Within DFT (r2SCAN), the (010) surface of CoCu2Al (C2/m) (4.0 Å film) is found to have a mean distance to the nearest neighbour of 2.420 Å, a distance between the film's outermost nuclei of 2.804 Å and a shortest distance between two atoms of 2.373 Å.
Within DFT (r2SCAN), the (11-20) surface plane of RuRhCoAl3 (P3m1, #156) (d_slab = 4.1 Å) is found to have a mean distance to the nearest neighbour of 2.517 Å, a distance between the film's outermost nuclei of 2.740 Å and a shortest distance between two atoms of 2.515 Å.